DFT results

We ran a dielectric-dependent hybrid + spin-orbit coupling on SrZrO3/KTaO3 on KTaO3(001) and found that its band offset VBM(SrZrO3) − VBM(KTaO3) is -0.212 eV, its calculated energy gap of SrZrO3 is 5.90 eV and its calculated energy gap of KTaO3 is 3.77 eV. When Fm-3m K2Pt(110) on Ia-3 Y2O3(110) is calculated with r²SCAN+rVV10 with HSE06 band edges, the band offset VBM(K2Pt) − VBM(Y2O3) is 2.11 eV and the band offset CBM(K2Pt) − CBM(Y2O3) is -1.74 eV. We ran r2SCAN on CdTe(001) with a Nb overlayer and found that its interface energy is 0.467 J/m². When R3m KBrO3(11-20) on P4/nmm Ba2OTe(001) is calculated with r²SCAN+rVV10, the interface separation energy is 0.350 J/m², the shortest distance across the interface is 2.86 Å and the interfacial dipole energy is -0.118 eV. We ran r2SCAN on NaNb6Te8 [#147] and found that its shear modulus μ is 42 GPa and its E is 104 GPa. When R-3m CdCN2(01-12) on P41212 SiO2(001) is calculated with r²SCAN+rVV10 with HSE06 band edges, the band offset VBM(CdCN2) − VBM(SiO2) is 2.22 eV and the band offset CBM(CdCN2) − CBM(SiO2) is -1.74 eV. When a Ta2B(101) [I4/mcm]/NbAs2(001) [C2/m] junction is calculated with r²SCAN+rVV10, the shortest distance across the interface is 2.30 Å and the contact potential difference is -0.357 eV. When P3221 SiO2(10-10) on P63mc GaN(10-10) is calculated with r²SCAN+rVV10 with HSE06 band edges, the band offset VBM(SiO2) − VBM(GaN) is -1.56 eV and the band offset CBM(SiO2) − CBM(GaN) is 3.10 eV. In the lab, the interface of GaN with SiO2 shows a valence band offset of 3.2 eV (GaN's edge is the higher, PEALD SiO2, XPS) and a conduction band offset of 3.6 eV (SiO2's edge is the higher, plasma oxidation of Si, XPS).